{"formula": "FeCsO₂", "sg": "Ima2", "xc": "HSE06", "computed VBM–CBM gap [eV]": 4.8}
{"formula": "LuOCl", "sg": "P4/nmm", "xc": "DD-r2SCANH with spin-orbit coupling", "DD-r2SCANH minimum direct gap minus fundamental gap [eV]": 0.00}
{"formula": "Sr3RhO6", "sg": "R-3c", "xc": "r2SCAN", "volume per atom [Å³/atom]": 15}
{"formula": "FeMoO₄ (iron(II) molybdate)", "sg": "Cmmm", "xc": "r2SCAN+U", "magnetic moment per atom [μB/atom]": 0.0}
{"formula": "SnBa₂Te₄", "sg": "I4̄2m", "xc": "r2SCAN", "ρ_calc [g/cc]": 5.17, "formation energy ΔE_cp relative to the most competing phases [meV atom⁻¹]": 67, "cohesive energy per atom [eV per atom]": 3.59}
{"formula": "KMoS2", "sg": "P-1", "case": "no spin", "xc": "r2SCAN", "computed lowest direct bandgap [eV]": 0.95}
{"formula": "Al₄InCoSc", "sg": "P4/mmm", "xc": "r2SCAN", "bulk modulus B [GPa]": 103}
{"formula": "ordered In₀.₂Al₀.₈P", "sg": "R3m", "case": "gap: HSE06, wavelength: 589, thickness: 500", "xc": "an independent-particle absorption spectrum (r2SCAN, shifted to HSE06's gap)", "computed absorption onset offset E_onset − E_g [eV]": 1.32, "polarization anisotropy of the absorption onset [eV]": 0.43, "linear absorption coefficient at a wavelength of 589 nm [per μm]": 0.00, "theoretical maximum solar cell efficiency for a film 500 nm thick [%]": 2.0}